According to HSE06 on r²SCAN geometries, an O atom (bonded to 3 Ga; 3.46 Å from the defect) at an O vacancy (charge +2; the missing O was bonded to 3 Ga; nearest metals Ga at 1.9 Å, Ga at 2.2 Å, Ga at 2.8 Å, Ga at 3.0 Å and Ga at 3.3 Å) in amorphous oxide of In and Ga in the atomic ratio 1:5 (remark: such values missed their lab check; a learned potential made the glass; includes a lasting rearrangement of the glass) has a ¹⁷O C_Q of 6.05 MHz. According to ωB97M-V//ωB97X-D3(BJ), the formation of RhH(SiH3)2(CO)3 from RhH(CO)3 and Si2H6 by gas-phase oxidative addition has a transmission coefficient κ (Eckart tunneling, highest TS, 100 °C) of 1, a transmission coefficient κ (Eckart tunneling, highest TS, 200 °C) of 1, a transmission coefficient κ (Eckart tunneling, highest TS, 300 °C) of 1 and a transmission coefficient κ (Eckart tunneling, highest TS, 400 °C) of 1. At the DFT-r2SCAN level, a Ga atom (bonded to 4 O; 3.69 Å from the defect) at an O vacancy (charge +2; the missing O was bonded to 1 In and 2 Ga; nearest metals In at 1.9 Å, Ga at 2.2 Å, Ga at 2.7 Å, Ga at 3.4 Å and Ga at 3.5 Å) in amorphous In-Ga-Zn oxide (In:Ga:Zn = 3:2:1) (remark: such values missed their lab check; a learned potential made the glass; includes a lasting rearrangement of the glass) shows a quadrupole interaction constant C_Q of the ⁷¹Ga nucleus of -25.4 MHz and a quadrupole asymmetry parameter η of 0.54. At the BEEF-vdW on rev-vdW-DF2 geometries level, an ordered monolayer of the amine C10H6F17N (R-NH2 → RNH2*, R = 1H,1H,2H,2H-perfluorodecyl) on adsorbate-free GaN(10-10) (remark: this kind of calculation missed its lab check; at one density or more, protons moved, so the layer isn't quite the equation's product) shows a packing density with the lowest energy per molecule among 2.03, 2.43 and 3.04 of 2.43 molecules/nm².